DFT results

Q: What does DFT-PBEsol give for ordered Si2.5Ge0.5C2 (Cm, monoclinic)?
A: The DOS within ~0.4 eV of EF is 0.173 states/eV per atom.

Task: estimate the PW91 result for TaSi2 (P3212).
Answer: DOS within ~0.4 eV of EF 0.301 states/eV per atom

Task: estimate the DFT-r2SCAN result for TaWS3Se (P3m1, trigonal) (remark: doubtful).
Answer: DOS within ~0.4 eV of EF 0.324 states/eV per atom

Task: estimate the revTPSS result for body-centered cubic metallic lithium.
Answer: DOS within ~0.4 eV of EF 0.481 states/eV per atom